Compound; Symmetry; Case; experimental value; Functional; Remark; Result
vanadium oxide (V2O5); C2/m; 2D sheet, 2L; -; r²SCAN+D3(BJ); -; cleavage energy 0.5 J/m2
W5Mo3; R32; -; -; DFT (PBEsol); -; "C44 172.0 GPa; polycrystalline Poisson's ratio ν (Hill average) 0.312; longitudinal sound speed in the polycrystalline material 5.462 km s⁻¹; polycrystalline shear wave velocity 2.853 km s⁻¹; Debye temperature derived from elastic moduli 378.7 K"
intermetallic V2Pt3; I4/mmm; -; -; DFT (PBEsol); -; density of states within about 0.4 eV of the Fermi energy 0.803 states/eV per atom
Pb8SSe7; Pmmm; neutral S interstitial (S_i), 32-atom cell, chemical potentials of the pure elements; -; r²SCAN+rVV10; -; E_f 1.4 eV
Y6GaSb2; P-62m; (10-10) surface, 7.1 Å film; -; DFT (PBEsol); -; work function Φ 3.2 eV
magnesium copper indium sulfide (Mg2CuInS4); I-42m; -; -; PET-OMat-S (machine-learned potential); -; "C44 31.72 GPa; polycrystalline Poisson's ratio ν (Hill average) 0.333; longitudinal sound speed in the polycrystalline material 5.210 km s⁻¹; polycrystalline shear wave velocity 2.606 km s⁻¹; Debye temperature derived from elastic moduli 308.8 K"
TiCu3Al2; P63/mmc; (10-10) surface, 7.1 Å film; -; DFT-LDA; -; work function Φ 4.5 eV
NiAs-type BaO; P6_3/mmc; -; -; SevenNet-0+D3(BJ) (machine-learned potential); -; V/N 21 Å3/atom
intermetallic MgInBi; Pnma; (010) facet, 10.0 Å thick; -; HSE06 hybrid DFT; -; density of states within about 0.2 eV of the Fermi energy 0.309 states/eV per atom
BaSiF6; Fm-3m; (110) facet, 12.1 Å thick; -; HSE06 hybrid DFT; -; "mean nearest-neighbour (NN) spacing 1.791 Å; film thickness (nucleus to nucleus) 11.38 Å; minimum distance between any two atoms 1.626 Å"
intermetallic TaWMo2; Imm2; -; -; r2SCAN meta-GGA; -; density of states within about 0.4 eV of the Fermi energy 0.438 states/eV per atom
Ba2Ir3O9; I23; Rb substituting for Ba, 1 in 4; -; DFT-LDA; -; density of states within about 0.4 eV of the Fermi energy 0.551 states/eV per atom
Sr6SeTe5; C2/m; -; -; DFT (PBEsol); -; "polycrystalline shear wave velocity 2.154 km s⁻¹; Debye temperature derived from elastic moduli 217.6 K"
anatase TiO2; -; (110) facet, 5.3 Å thick; TiO2 (anatase, I41/amd): mean surface energy = 0.74 J/m² (anhydrous surface); DFT (PBEsol); -; surface energy per unit area 1.1 J/m2
lanthanum molybdenum oxide (La6MoO12); R-3; -; -; DFT (PBEsol); -; "mean electronic dielectric constant ε_∞ 5.049; zero-frequency electronic refractive index (directional average) 2.247"
beryllium zinc selenide (BeZn3Se4); P-43m; -; -; DFT (PBEsol); -; "Voigt–Reuss–Hill shear modulus 33.24 GPa; Hill-averaged Young's modulus 85.83 GPa; C11 97.28 GPa; C12 54.01 GPa; C44 44.34 GPa; polycrystalline Poisson's ratio ν (Hill average) 0.291"
SnGe6Si9; Pm; Pb substituting for Si (Pb_Si) (site 1 of 9), 1/18 substitution; -; MS-B86bl; doubtful: it includes the strain energy of another functional's geometry; substitution energy 1.1 eV
RbMgBiCl6; P312; neutral Cl interstitial, 27-atom cell; -; HSE06+SOC; -; "calculated largest E_g near the Fermi energy 3.164 eV; net μ_spin per cell 0.999 μB; highest spin moment of any atom 0.476 μB; max. abs. orbital moment on a single atom 0.432 μB"
strontium silver arsenide (SrAg6As2); P4/mmm; neutral Sr-on-Ag antisite (Sr_Ag) (site 3 of 3), 36-atom cell, chemical potentials of the pure elements; -; SevenNet-0 (machine-learned potential); -; E_f -0.6 eV
intermetallic CoNiCu2; P-6m2; (11-20) facet, 7.4 Å thick; -; HISS; -; calculated energy gap 0.0 eV
magnesium platinum arsenide (MgPtAs); F-43m; (110) facet, 10.7 Å thick; -; r²SCAN+SOC; -; work function Φ 4.3 eV
aluminum vanadium oxide (Al2V2O7); C2/c; (001) facet, 14.5 Å thick; -; r²SCAN+D3(BJ)-ATM; -; net magnetic moment μ 0.2 μB per atom
hafnium aluminum nitride (Hf2AlN); R-3m; (11-20) facet, 6.3 Å thick; -; HSE06 hybrid DFT; -; work function Φ 3.2 eV
2H-NiBaO3; P6_3/mmc; -; -; HSE06 hybrid DFT; -; "calculated largest E_g near the Fermi energy 3.330 eV; calculated HOMO-LUMO energy gap ΔE_HL 3.330 eV"